DFT results

- reaction NH3* → NH2* + H* on Mo(110) with 1.1 toluene per nm² preadsorbed, surface cell area 1.75 nm²: optB88-vdW//rev-vdW-DF2 (remark: the same calculation in rev-vdW-DF2 missed its lab check on clean surfaces' barriers; any barrier to entering the layer is left out) energy of the transition state relative to the gas-phase reactant -0.22 eV
- reaction Ir(MeCp)(cod)* → Ir(cyclo[CCH2CH2CHCHCH2CH2CH])(MeCp)* + H* on Ir(211) precovered with 1.1 (MeCp) per nm², 1.82 nm² cell, cod: 1,5-cyclooctadiene: r2SCAN+rVV10//rev-vdW-DF2 (remark: the same calculation in rev-vdW-DF2 missed its lab check on clean surfaces' barriers) energy of the transition state relative to the gas-phase reactant -4.24 eV
- reaction HI* → H* + I* on Ru(0001) precovered with 1.9 (MeCp) per nm², surface cell area 1.59 nm²: RPBE//rev-vdW-DF2 (remark: any barrier to entering the layer is left out) energy of the transition state relative to the gas-phase reactant 0.18 eV
- reaction Rh(acac)(cod)* → Rh(CH3C(O)CHC(CH2)O)(cod)* + H* on Rh(211) precovered with 7.9 O per nm², 1.78 nm² cell, acac: acetylacetonate, cod: 1,5-cyclooctadiene: r2SCAN+rVV10//rev-vdW-DF2 (remark: the same calculation in rev-vdW-DF2 missed its lab check on clean surfaces' barriers; the slab's lower magnetic state isn't used) energy of the transition state relative to the gas-phase reactant -0.62 eV